Computed values

Ti2VGe6 (C222, No. 21), (001) surface plane, 13.4-Å-thick slab by PBEsol => surface energy 1.71 J/m2
Pd3AgTe (P2_1/m, No. 11), (010) surface plane, 9.4-Å-thick slab by r2SCAN+SOC (remark: doubtful: it includes the strain energy of another functional's geometry) => surface energy 0.79 J/m2
TiPd4Ni3Ge4 (P-42m, No. 111), (001) surface plane, 19.2-Å-thick slab by PBEsol => surface energy 0.95 J/m2
BaAu (Pnma, No. 62), (100) surface plane, 12.4-Å-thick slab by optB88-vdW (remark: doubtful: it includes the strain energy of another functional's geometry) => surface energy 0.67 J/m2
Cs2MoOBr5 (I4mm, No. 107), (100) surface plane, 3.7-Å-thick slab by r2SCAN => surface energy 0.13 J/m2
Sc3MnC3 (Cmcm), (001) surface, 7.0 Å film by HSE06 (remark: doubtful: it includes the strain energy of another functional's geometry) => surface energy 1.43 J/m2
ZrTaN3 (Pnma, No. 62), (100) surface plane, 11.4-Å-thick slab by r2SCAN+rVV10+SOC => surface energy 1.54 J/m2
Ag2GeTe3 (Cmc2_1, No. 36), (110) surface plane, 19.8-Å-thick slab by PET-OMat-S+D3(BJ) (machine-learned potential) => surface energy 0.37 J/m2
Rb2OsO4 (I-42m), (101) surface, 10.2 Å film by r2SCAN => surface energy 0.13 J/m2
BaMgAu2Zn2 (P-3m1), (10-10) surface, 11.7 Å film by optB88-vdW (remark: doubtful: it includes the strain energy of another functional's geometry) => surface energy 1.31 J/m2
AgBO2 (C2/c, No. 15), (001) surface plane, 7.6-Å-thick slab by r2SCAN => surface energy 0.67 J/m2
VPd (Pnma), (110) surface, 5.9 Å film by SevenNet-l3i5 (machine-learned potential) => surface energy 1.65 J/m2
Ba3LaO4 (I4/mmm, No. 139), (100) surface plane, 10.7-Å-thick slab by PBEsol => surface energy 0.38 J/m2
LaInOSe2 (Aem2, No. 39), (110) surface plane, 5.3-Å-thick slab by PET-OMAD-S+D3(BJ) (machine-learned potential) => surface energy 0.76 J/m2
LiSrZnF6 (P312, No. 149), (11-20) surface plane, 7.7-Å-thick slab by PET-MAD-S 1.6 (machine-learned potential) => surface energy 0.56 J/m2
YHfN2 (R-3m), (11-20) surface, 8.2 Å film by SevenNet-0 (machine-learned potential) => surface energy 1.85 J/m2
Ba3Sr2In4 (P-3m1, No. 164), (10-11) surface plane, 4.6-Å-thick slab by PBEsol => surface energy 0.52 J/m2
4H-Ag (P6_3/mmc, No. 194), (10-11) surface plane, 6.6-Å-thick slab by PBEsol => surface energy 1.10 J/m2; vs measured: Ag (Fm-3m): mean surface energy = 1.14 J/m² (crystal-vapor)
barite-type KBF4, (100) surface plane, 13.0-Å-thick slab by PET-MAD-S 1.6 (machine-learned potential) => surface energy 0.28 J/m2
Mg2GaAl2 (P2/m), (001) surface, 20.7 Å film by r2SCAN (remark: doubtful) => surface energy 0.98 J/m2
Mg2CdZn2S5 (I-4m2, No. 119), (100) surface plane, 5.9-Å-thick slab by HSEsol (remark: doubtful: it includes the strain energy of another functional's geometry) => surface energy 0.60 J/m2
RuSeTe (P2_13, No. 198), (001) surface plane, 12.3-Å-thick slab by HISS (remark: doubtful: it includes the strain energy of another functional's geometry) => surface energy 1.01 J/m2
CsHS (I4/m, No. 87), (101) surface plane, 6.0-Å-thick slab by PET-OMAD-S (machine-learned potential) => surface energy 0.14 J/m2
SrCa2Zn2 (Cmmm, No. 65), (100) surface plane, 6.6-Å-thick slab by r2SCAN => surface energy 0.64 J/m2